Computed values

Formula & Symmetry & Case & Method & Work function [eV] \\
\hline
YSc$_{4}$ (110) surface & I4/m & 5.2 Å slab & HSE06 & 2.82 \\
BaCaSi (100) surface & Pnma & 16.9 Å slab & optPBE-vdW & 3.76 \\
Y5Te & P4/mmm & (110) surface, 8.0 Å film & PBEsol & 3.11 \\
HfPd$_{8}$Al$_{2}$ (001) surface & Immm & 18.2 Å slab & HSEsol & 4.77 \\